{"formula": "OH-terminated α-cristobalite SiO2(101) with 4.9 OH nm⁻² as single silanols", "case": "reaction O-SiH(NMe2)2* + OH → O-SiH(NMe2)(NMeCH2)* + H2O (hydrogen abstraction by a radical; following O-H* + SiH(NMe2)3 → O-SiH(NMe2)2* + HNMe2; the grafted Si is bonded to one O of the surface), calculated in a cell of 1.63 square nanometers", "xc": "HSE06-D3(BJ)//r2SCAN+rVV10", "remark": "not checked against measurements; an electron probably moves, or a bond changes, on adsorption; the surface has already gained unpaired spins", "initial-state adsorption energy ΔE_ads (negative if energetically favourable) [eV]": -1.59}
{"formula": "gas-phase ion-pair formation e⁻ + CoCp(py) → CoCp⁻ + pyridine⁺ + e⁻", "case": "py: pyridine", "xc": "r2SCAN-D4//ωB97X-D3(BJ)", "remark": "not checked against measurements; a structure keeps a stray imaginary mode", "0 K thermochemical limit for the reaction [eV]": 9.64}
{"formula": "MoO2Cl2* → MoOCl2* + O* on the Si-terminated Mo3Si(110) surface with 7.4 CH3/nm² preadsorbed", "case": "1.35 nm² of surface per periodic cell", "xc": "RPBE//rev-vdW-DF2", "remark": "the layer has a lower arrangement that the search missed; the barrier may be far too high, as the path may not begin at the reactant's lowest pose; the layer rearranges into a higher form than its reference, and a lower one may exist; the barrier may be far too high, as the top wasn't joined to the reactant; no saddle, as the path falls straight to the products", "highest energy on the proposed pathway, relative to the vapor-phase reactant [eV]": 2.40}
{"formula": "gallium arsenide", "case": "sulfur-vacancy pair (S_As–Va_As), overall spin moment 1 μB when the defect charge is +1, 0 μB when it is 0", "xc": "HSE06", "remark": "one charge is never the lowest (negative U); one vibration describes it poorly; such barriers missed their lab check, and real ones can be far lower", "classical barrier to hole trapping by the defect in charge state 0, from configuration-coordinate curves [eV]": 0.02}
{"formula": "4H-silicon carbide", "case": "boron-oxygen pair (B_Si–O_i), 4H polytype, charge -1, Cs symmetry, local vibrational mode: the 3rd highest of 5", "xc": "r²SCAN", "remark": "may lie within the host's longitudinal optical band", "tilt of the defect B atom's oscillation direction away from the c-axis [°]": 88}
{"formula": "monoclinic IGZO", "sg": "P2/m, #10", "case": "silicon-zinc pair (Si_Ga–Zn_Ga), no cation disorder, net spin moment per supercell 1 μB in charge state +1 and 0 μB in charge state 0", "xc": "r²SCAN", "remark": "one charge would lose its carrier to a band; such barriers missed their lab check, and real ones can be far lower", "classical electron-capture energy barrier from the crossing of the configuration-coordinate curves, initial charge +1 [eV]": 1.04}
{"formula": "free-standing TiO2 in the rutile structure (P42/mnm, (110) slab, thickness = 6 cation layers)", "case": "1 Y_Ti and 1 H_i in a bare 2×1 cell of 38 Å², dopants in the innermost layers", "xc": "r2SCAN+rVV10", "remark": "not checked against measurements; the k-mesh can miss a band edge", "surface ionization potential on the side where the vacuum level lies higher [eV]": 7.72, "ionization energy (IE) on the side with the lower vacuum energy [eV]": 7.28, "EA (higher-vacuum-level surface) [eV]": 5.61, "electron affinity (EA) on the lower-vacuum-level side [eV]": 5.17, "computed bandgap (counting any surface states) [eV]": 2.12}
{"formula": "amorphous In-Ga-O with In:Ga = 2:1", "case": "O atom (neighbours Ga at 1.93 Å (which has 5 O), In at 2.12 Å (6 O), In at 2.23 Å (6 O), In at 2.26 Å (6 O)), sample 3, generated by quenching, no defect introduced, smeared by 1 eV, energy axis anchored to the peak position measured for ZnO", "xc": "r2SCAN with a full core hole", "remark": "such values missed their lab check; a learned potential made the glass", "oxygen K-edge XAS onset (0.25 Mb cross-section threshold) [eV]": 532.00, "E_centroid (O K-edge XAS, 528–548 eV) [eV]": 538.37, "energy position of peak 1 of 3 in the O K-edge X-ray absorption near-edge structure [eV]": 534.5, "O K-edge XAS peak position (peak 2 of 3) [eV]": 536.4, "O K-edge absorption peak energy (3rd of 3 peaks) [eV]": 538.8}